Calculated properties

## monoclinic TaMo$_2$Se$_6$ (space group Cm, #8)
rev-vdW-DF2 results
atomic volume: 21 A^3/atom

## Ba4PdSeI2 (space group P2/m), neutral Pd interstitial, 32-atom cell, from the pure elements
DFT (PBEsol) results
formation energy: 0.0 eV

## monoclinic Ge$_5$Si$_7$ (space group P2, #3), Ge-site Al ($\mathrm{Al_{Ge}}$) (site 1 of 3), substituted fraction x = 1/10
AM05 results
remark: doubtful: it includes the strain energy of another functional's geometry
ΔE$_{sub}$: 0.8 eV

## orthorhombic TiCo$_6$Al$_5$ (space group Cmmm, #65), neutral Al vacancy defect ($\mathrm{Vac_{Al}}$) (site 2 of 3), supercell size: 36 atoms
r2SCAN+rVV10 results
electronic DOS in a window of about ±0.4 eV centered on the Fermi energy: 0.436 states/eV per atom

## MnAl (space group Pm-3m), Nb substituting for Al, 1 in 16
HSE06 hybrid DFT results
remark: doubtful
M$_{tot}$ per cell: 58.23 μ_B

## orthorhombic MgHgS$_2$(1 0 0) surface (space group Pna2$_1$, #33), 14.2 Å thick layer
optB86b-vdW results
conduction band minimum below the vacuum level: 4.6 eV

## Ru5Co (space group R32), (10-10) surface, 8.0 Å film
HSE06 hybrid DFT results
net spin moment: 0.8 μB/atom

## trigonal Cu$_2$Al$_3$ (space group P-3m1, #164), Cu-site Hf ($\mathrm{Hf_{Cu}}$), substituted fraction x = 1/12
HSE12s results
electronic DOS in a window of about ±0.4 eV centered on the Fermi energy: 0.231 states/eV per atom